First-principles data

Bi2Sn2O7 (C2/m), at 12 GPa by MACE-MPA-0 (machine-learned potential) (remark: doubtful) -> atomic volume 13 A^3/atom
ordered SbSe1.5S0.5 (#8) by MS1 (remark: doubtful) -> hole eff. mass (directional harmonic avg.) 0.378 m₀
MgMn2Zn4O7 (#160) by DFT (PBEsol) (remark: not the ground state) -> atomic volume 12 A^3/atom
SnPtS2SeTe (#1) by r2SCAN+D3(BJ) -> E_f -0.4 eV atom⁻¹
Au5Pd (#123) by MACE-MPA-0 (machine-learned potential) (remark: without LO-TO splitting) -> highest phonon wavenumber at q = 0 (without LO–TO splitting) 161 cm^-1
TiNi2 (#63), uniaxial [010] strain of -1% by r2SCAN+rVV10 -> elastic strain energy 0.701 meV/atom, uniaxial stress (tension positive) -1.726 GPa
NbTi3Si2Ge2 (#6) by r2SCAN meta-GGA -> electronic DOS in a window of about ±0.2 eV centered on the Fermi energy 0.520 states/eV per atom
NbNi4 (I4/m) by MACE-MPA-0 (machine-learned potential) -> elastic stiffness c44 117.7 GPa, ν (Hill average) 0.322, polycrystalline longitudinal sound velocity 5.994 km/s, S-wave velocity of the polycrystalline material 3.074 km/s, Debye characteristic temperature from elastic data 445.2 K
Ba2TaO4 (I4/mmm), at 2 GPa by optB88-vdW (remark: without LO-TO splitting) -> highest phonon wavenumber at q = 0 (without LO–TO splitting) 563 cm^-1
Ca3PbS4 (#123) by HSE06 hybrid DFT -> theoretical minimum direct band gap 1.761 eV
Sr3SSe2 (P-3m1), at 1 GPa by PET-MAD-S 1.6+D3(BJ) (machine-learned potential) -> atomic volume 29 A^3/atom
CrB-type NbB, +3% [001]/[010] shear strain by HSE06 hybrid DFT -> lowest q = 0 optical phonon frequency ν_opt (minus sign if imaginary) 219.7 cm^-1
BaZnCdO3 (#44) by HSE06 hybrid DFT -> theoretical energy band gap 2.3 eV
Si2GeSn (P3m1), -3% biaxial strain in the (10-10) plane by HSE12s -> electronic DOS in a window of about ±0.2 eV centered on the Fermi energy 0.074 states/eV per atom
MgLa2SiO6 (#87), +2.4% (001) biaxial strain by DD-r2SCANH+SOC -> theoretical energy band gap 6.0 eV
Ti2CuAl3 (#166) by DFT (PBEsol) -> electronic DOS in a window of about ±0.2 eV centered on the Fermi energy 0.951 states/eV per atom, spin polarisation in the vicinity of the Fermi level -4.78 %, G_VRH 97.37 GPa, Young's modulus E in the Hill approximation 233.1 GPa, elastic stiffness c11 256.2 GPa, elastic stiffness c12 53.05 GPa
RbNa2AgO2 (#58) by LDA+U (remark: doubtful) -> hole eff. mass (directional harmonic avg.) 2.838 m₀
LiSrBi (#129) by DFT (PBEsol) -> lowest q = 0 optical phonon frequency ν_opt (minus sign if imaginary) 54.59 cm^-1
CaMg2La (Fm-3m) by DFT (PBEsol) -> E_f -0.1 eV atom⁻¹
Pd5InGe (P4/mmm) by HSE06 hybrid DFT -> electronic DOS in a window of about ±0.2 eV centered on the Fermi energy 0.238 states/eV per atom
Nb6InSn (Pm-3), +1% uniaxial strain along [001] by optB88-vdW -> electronic DOS in a window of about ±0.2 eV centered on the Fermi energy 1.491 states/eV per atom
TiAgZnGa (#47) by r2SCAN meta-GGA -> mass per unit volume 7.669 g/cc, mean distance to the closest neighbouring atom 2.718 Å, lattice parameter a 3.642 Å, b 4.035 Å, cell length c 4.286 Å, mean Ag-site bond distance (CN = 12) 2.824 Å
Ti6Au4InPb (#139) by r2SCAN meta-GGA (remark: doubtful: the cells may be in different spin or electronic states, so their differences needn't come from the stated change) -> electronic DOS in a window of about ±0.4 eV centered on the Fermi energy 1.052 states/eV per atom, highest Γ-point phonon frequency of the simulation cell 249.8 cm^-1, mixing energy relative to Ti3Au2In and Ti3Au2Pb in the P4/mmm structure 32.91 meV/atom
Zr5Zn (#189) by r2SCAN meta-GGA -> lattice parameter a 5.450 Å, cell length c 5.095 Å, mass per unit volume 6.608 g/cc, mean distance to the closest neighbouring atom 3.054 Å
hexagonal close-packed Ti by LDA (VWN) -> electronic DOS in a window of about ±0.2 eV centered on the Fermi energy 1.217 states/eV per atom, mean Fermi speed 2.560 10⁵ m/s
IBr3 (#2), pressurized to 3 GPa by PET-OMAD-S+D3(BJ) (machine-learned potential) -> lowest q = 0 optical phonon frequency ν_opt (minus sign if imaginary) 49.84 cm^-1
SnPtSe4 (Imma) by r2SCAN meta-GGA -> CBM effective mass 0.36 m₀
VFeSb (P63/mmc), +3% uniaxial strain along [1-100] by PBEsol+DMFT -> maximum dynamically screened moment of a d shell in the paramagnetic state 0.650 μ_B, max. d-shell μ_inst 2.022 μ_B, quasiparticle mass renormalization 1.700
Ti4ZnCoN2 (#38) by HISS -> atomic volume 12 A^3/atom
HfScB4 (#191), 1:1 superlattice by PET-OMAD-S (machine-learned potential) -> E_f -1.0 eV atom⁻¹
RbNa2AgS2 (#58) by HSE06 hybrid DFT -> bulk modulus B 15 GPa
InSbGeSe4 (#160) by rVV10 -> atomic volume 26 A^3/atom